DFT results

## N on Te's site beside a vacancy of Te across the layer in free-standing monolayer 2H-MoTe2
rev-vdW-DF2 results
remark: a lower bound, as the guest's own compounds aren't counted; not checked against measurements
defect formation energy in the neutral charge state, Mo-rich limit, N2 gas as the N reservoir: 1.43 eV
defect formation energy in the neutral charge state, Te-rich limit, N2 gas as the N reservoir: 1.96 eV

## Zr on W's site beside O on Se's site in free-standing monolayer 2H-WSe2
rev-vdW-DF2 results
remark: a lower bound, as the guest's own compounds aren't counted; not checked against measurements
neutral defect formation energy under W-rich conditions, with Zr referenced to hcp Zr and O to O2 gas: -4.00 eV
neutral defect formation energy under Se-rich conditions, with Zr referenced to hcp Zr and O to O2 gas: -4.74 eV

## Ga_S defect in a free-standing 2H-MoS2 monolayer
rev-vdW-DF2 results
remark: a lower bound, as the guest's own compounds aren't counted; not checked against measurements
Mo-rich formation energy for charge state q = 0, with gallium supplied from solid Ga: 1.72 eV
S-rich formation energy for charge state q = 0, with gallium supplied from solid Ga: 3.06 eV

## Y_Se defect in a free-standing 2H-MoSe2 monolayer
r2SCAN+rVV10 results
remark: not checked against measurements
formation energy when neutral (from hcp Y and solid Se): 1.31 eV

## germanium atom replacing gallium in a free-standing GaS monolayer
HSE06 hybrid DFT results
remark: a lower bound, as the guest's own compounds aren't counted; not checked against measurements
formation energy of the neutral defect under Ga-rich conditions, with μ_Ge referenced to diamond-structure Ge: 2.26 eV
formation energy of the neutral defect under S-rich conditions, with μ_Ge referenced to diamond-structure Ge: 0.71 eV

## free-standing monolayer 2H-WS2 with Cl replacing S next to a vacancy of S in the opposite S plane
r2SCAN+rVV10 results
remark: a lower bound, as the guest's own compounds aren't counted; not checked against measurements
defect formation energy in the neutral charge state, W-rich limit, Cl2 gas as the Cl reservoir: 1.42 eV
defect formation energy in the neutral charge state, S-rich limit, Cl2 gas as the Cl reservoir: 3.96 eV

## atomic arsenic adsorbed on a freestanding monolayer of gray arsenic
HSE06 hybrid DFT results
remark: depends on the cell's size; not checked against measurements
E_f(q = 0), referenced to bulk As: 1.49 eV
formation energy when neutral (with As from the monolayer itself): 1.52 eV

## adatom of O on the Se face of free-standing Janus 2H-MoSSe monolayer
rev-vdW-DF2 results
remark: not checked against measurements
E_f(q = 0), O2 gas reference: 0.27 eV